Simulation summary

Q: What does GGA-PBEsol give for full-Heusler YPd2Sn?
A: The E_form is -0.90 eV atom⁻¹.

Q: What does r²SCAN give for a film with its surfaces parallel to the (100) planes of V3Mo (approximately 9 Å thick, {100} in cubic notation, with tantalum replacing the outermost vanadium)?
A: The electronic density of states near the Fermi level (within about 0.2 eV) is 1.113 states/eV per atom.

Q: What does EAM (force field) give for PdAu8 [I4/mmm]?
A: The Hill shear modulus is 30.25 GPa, the aggregate Young's modulus Y (VRH) is 85.68 GPa, the C11 is 222.3 GPa, the C12 is 129.7 GPa, the C13 is 159.4 GPa and the C33 is 191.8 GPa.

Q: What does r2SCAN+SOC give for Cd substituting for Al (6-fold site) in Sr2CaAg2Al7 [C2/m] (1 in 21)?
A: The electronic density of states near the Fermi level (within about 0.4 eV) is 0.384 states/eV per atom.

Task: estimate the r2SCAN+D3(BJ) result for ZrSeHI [R3m].
Answer: computed bandgap 1.83 eV

Q: What does GGA-PBEsol give for the Ti_Hf^0 defect in HfTi4N4 [I4/m] (36-atom simulation cell)?
A: The electronic density of states near the Fermi level (within about 0.4 eV) is 0.461 states/eV per atom.

Task: estimate the MACE-MPA-0 (machine-learned potential) result for RhNi2Al3 [P4/mmm].
Answer: Hill shear modulus 81.98 GPa, aggregate Young's modulus Y (VRH) 213.6 GPa, C11 248.7 GPa, C12 147.8 GPa, C13 144.2 GPa and C33 254.1 GPa

Task: estimate the GGA-PBEsol result for Ni5PdAgBi [Amm2].
Answer: K0 172 GPa